First-principles data

1. cubic SrTiO$_{3}$ (Pm-3m) containing 6.2×10²⁰ cm⁻³ substitutional Cl on O sites (1.23% site fraction), periodic dopants in the neutral charge state, lattice vectors of the r2SCAN-relaxed undoped host, spin-orbit effects omitted: TASK on r2SCAN geometries (remark: not checked against measurements; forms that distort the whole host were lower) height of the Fermi level above the conduction band bottom 0.109 eV
2. Sb-doped anatase TiO$_{2}$ (I41/amd) with 1.56% of the Ti sites substituted (4.6×10²⁰ cm⁻³), periodic dopants in the neutral charge state, lattice vectors of the r2SCAN-relaxed undoped host, spin-orbit effects omitted: r2SCAN (remark: not checked against measurements) E$_{F}$ − E$_{CBM}$ of the pure host at equal electron concentration with a homogeneous compensating background charge 0.212 eV
3. InN (P63mc) with Sn on 1.39% of the In sites (4.5×10²⁰ cm⁻³), periodic array of neutral dopants, at the undoped r2SCAN lattice, no spin-orbit coupling: r2SCAN (remark: not checked against measurements) E$_{F}$ − E$_{CBM}$ of the pure host at equal electron concentration with a homogeneous compensating background charge 1.255 eV
4. GaAlAs$_{2}$ (P-4m2) containing 1.4×10²¹ Se atoms/cm³ in place of 6.25% of the As atoms, ordered alloy phase, periodic dopants in the neutral charge state, undoped r2SCAN lattice vectors, spin-orbit effects omitted: r2SCAN (remark: not checked against measurements) rigid-band Fermi level above the CBM of the pristine host at the same electron density 0.552 eV, rigid-band density of states at the Fermi level of the undoped host at the same electron concentration 7.2e+21 per eV per cm³
5. CdTe (F-43m) with Al on 1.56% of the Cd sites (2.3×10²⁰ cm⁻³), periodic array of neutral dopants, at the undoped r2SCAN+rVV10 lattice, no spin-orbit coupling: LAK on r2SCAN geometries (remark: not checked against measurements) rigid-band Fermi level above the CBM of the pristine host at the same electron density 0.747 eV, rigid-band density of states at the Fermi level of the undoped host at the same electron concentration 7.1e+20 per eV per cm³
6. ZnO (space group P63mc) doped with 2.6×10²¹ cm⁻³ P (6.25% of the Zn sublattice), neutral-dopant supercell, cell held at the pristine r2SCAN lattice, mirror-only site symmetry, spin-orbit coupling omitted: r2SCAN (remark: not checked against measurements) rigid-band Fermi level above the CBM of the pristine host at the same electron density 1.769 eV, rigid-band density of states at the Fermi level of the undoped host at the same electron concentration 3.3e+21 per eV per cm³
7. InGaZnO4 (R3m) with Te on 11.1% of the In sites (1.4×10²¹ cm⁻³), crystal with Ga and Zn in separate layers, periodic array of neutral dopants, at the undoped r2SCAN lattice, site symmetry m, no spin-orbit coupling: TASK on r2SCAN geometries (remark: not checked against measurements; another form is close in energy, and other methods may prefer it) rigid-band Fermi level above the CBM of the pristine host at the same electron density 1.249 eV, rigid-band density of states at the Fermi level of the undoped host at the same electron concentration 2.1e+21 per eV per cm³
8. MgZnO2 (Pmc21) with In on 12.5% of the Mg sites (2.6×10²¹ cm⁻³), ordered alloy, periodic array of neutral dopants, at the undoped r2SCAN lattice, no spin-orbit coupling: r2SCAN (remark: not checked against measurements) rigid-band Fermi level above the CBM of the pristine host at the same electron density 1.563 eV, rigid-band density of states at the Fermi level of the undoped host at the same electron concentration 3.4e+21 per eV per cm³
9. ZnO:Nb (P6₃mc) with [Nb] = 5.9×10²⁰ cm⁻³ (1.39% of Zn sites), neutral-dopant supercell, cell held at the pristine r2SCAN lattice, mirror-only site symmetry, spin-orbit coupling omitted: TASK on r2SCAN geometries (remark: not checked against measurements; another form is close in energy, and other methods may prefer it) E$_{F}$ − E$_{CBM}$ of the pure host at equal electron concentration with a homogeneous compensating background charge 1.149 eV
10. Pmc21 MgZnO$_{2}$ doped with 1.3×10^21 cm^-3 Cl on O sites (3.12% substitution), ordered alloy, periodic array of neutral dopants, site beside 2 Mg and 2 Zn, at the undoped r2SCAN lattice, site symmetry m, no spin-orbit coupling: LAK on r2SCAN geometries (remark: not checked against measurements; another form is close in energy, and other methods may prefer it) height of the Fermi level above the conduction band bottom 1.060 eV
11. GaAlAs2 (P-4m2) with Te on 6.25% of the As sites (1.4×10²¹ cm⁻³), ordered alloy, periodic array of neutral dopants, at the undoped r2SCAN lattice, no spin-orbit coupling: r2SCAN (remark: not checked against measurements; the sampled k-points may miss some valleys) height of the Fermi level above the conduction band bottom 0.539 eV
12. MgZnO2 (Pmc21) with Al on 6.25% of the Mg sites (1.3×10²¹ cm⁻³), ordered alloy, periodic array of neutral dopants, at the undoped r2SCAN lattice, no spin-orbit coupling: HSE06 on r2SCAN geometries (remark: not checked against measurements) rigid-band Fermi level above the CBM of the pristine host at the same electron density 1.103 eV, rigid-band density of states at the Fermi level of the undoped host at the same electron concentration 2.2e+21 per eV per cm³
13. Ga-site-doped GaAs (F-43m) with 3.4×10²⁰ Hf atoms per cm³ (1.56% of that sublattice), periodic dopants in the neutral charge state, lattice vectors of the r2SCAN-relaxed undoped host, spin-orbit effects omitted: r2SCAN (remark: not checked against measurements; dopant states pin the Fermi level, so the carrier count is an estimate) rigid-band Fermi level above the CBM of the pristine host at the same electron density 0.330 eV, rigid-band density of states at the Fermi level of the undoped host at the same electron concentration 1e+20 per eV per cm³
14. InGaZnO4 (R3m) with Ta on 11.1% of the Ga sites (1.4×10²¹ cm⁻³), crystal with Ga and Zn in separate layers, periodic array of neutral dopants, at the undoped r2SCAN lattice, site symmetry m, no spin-orbit coupling: r2SCAN (remark: not checked against measurements; another form is close in energy, and other methods may prefer it) E$_{F}$ − E$_{CBM}$ of the pure host at equal electron concentration with a homogeneous compensating background charge 1.888 eV
15. InGaZnO4 (R3m) with Ta on 11.1% of the Zn sites (1.4×10²¹ cm⁻³), crystal with Ga and Zn in separate layers, periodic array of neutral dopants, at the undoped r2SCAN lattice, site symmetry m, no spin-orbit coupling: TASK on r2SCAN geometries (remark: not checked against measurements; another form is close in energy, and other methods may prefer it) height of the Fermi level above the conduction band bottom 1.753 eV
16. ZnO (space group P63mc) doped with 1.2×10²¹ cm⁻³ Ge (2.78% of the Zn sublattice), periodic doping, neutral charge state, lattice vectors held at pristine r2SCAN values, 3m symmetry at the dopant, SOC off: LAK on r2SCAN geometries (remark: not checked against measurements; another form is close in energy, and other methods may prefer it) rigid-band Fermi level above the CBM of the pristine host at the same electron density 1.645 eV, rigid-band density of states at the Fermi level of the undoped host at the same electron concentration 3.1e+21 per eV per cm³
17. wurtzite CdSe (P63mc) with Ga on 6.25% of the Cd sites (1.1×10²¹ cm⁻³), periodic array of neutral dopants, at the undoped r2SCAN+rVV10 lattice, no spin-orbit coupling: r2SCAN (remark: not checked against measurements) E$_{F}$ − E$_{CBM}$ of the pure host at equal electron concentration with a homogeneous compensating background charge 1.508 eV
18. Si-substituted GaP (F-43m, Ga-site dopant fraction 6.25%, dopant concentration 1.5×10²¹ cm⁻³), periodic dopants in the neutral charge state, lattice vectors of the r2SCAN-relaxed undoped host, spin-orbit effects omitted: TASK on r2SCAN geometries (remark: not checked against measurements; the sampled k-points may miss some valleys) height of the Fermi level above the conduction band bottom 0.297 eV
19. S-substituted BAs (F-43m, As-site dopant fraction 6.25%, dopant concentration 2.3×10²¹ cm⁻³), periodic dopants in the neutral charge state, lattice vectors of the r2SCAN-relaxed undoped host, spin-orbit effects omitted: LAK on r2SCAN geometries (remark: not checked against measurements) rigid-band Fermi level above the CBM of the pristine host at the same electron density 0.436 eV, rigid-band density of states at the Fermi level of the undoped host at the same electron concentration 9.3e+21 per eV per cm³
20. MgZnO2 (Pmc21) with Al on 3.12% of the Mg sites (6.6×10²⁰ cm⁻³), ordered alloy, periodic array of neutral dopants, at the undoped r2SCAN lattice, no spin-orbit coupling: r2SCAN (remark: not checked against measurements) E$_{F}$ − E$_{CBM}$ of the pure host at equal electron concentration with a homogeneous compensating background charge 0.754 eV
21. GaAlAs$_{2}$ (P-4m2) containing 1.4×10²¹ Si atoms/cm³ in place of 12.5% of the Al atoms, ordered alloy phase, periodic dopants in the neutral charge state, undoped r2SCAN lattice vectors, spin-orbit effects omitted: TASK on r2SCAN geometries (remark: not checked against measurements; the sampled k-points may miss some valleys) E$_{F}$ − E$_{CBM}$ of the pure host at equal electron concentration with a homogeneous compensating background charge 0.587 eV
22. cubic BN (F-43m) with Si at 6.25% of the B positions and a dopant density of 5.3 × 10²¹ /cm³, periodic dopants in the neutral charge state, lattice vectors of the r2SCAN-relaxed undoped host, spin-orbit effects omitted: TASK on r2SCAN geometries (remark: not checked against measurements) E$_{F}$ − E$_{CBM}$ of the pure host at equal electron concentration with a homogeneous compensating background charge 1.211 eV
23. Al-site-doped AlP (F-43m) with 7.6×10²⁰ Sn atoms per cm³ (3.12% of that sublattice), periodic dopants in the neutral charge state, lattice vectors of the r2SCAN-relaxed undoped host, spin-orbit effects omitted: LAK on r2SCAN geometries (remark: not checked against measurements) height of the Fermi level above the conduction band bottom 0.302 eV
24. InGaZnO4 (R3m) with Lu on 11.1% of the Zn sites (1.4×10²¹ cm⁻³), crystal with Ga and Zn in separate layers, periodic array of neutral dopants, at the undoped r2SCAN lattice, no spin-orbit coupling: TASK on r2SCAN geometries (remark: not checked against measurements) height of the Fermi level above the conduction band bottom 1.240 eV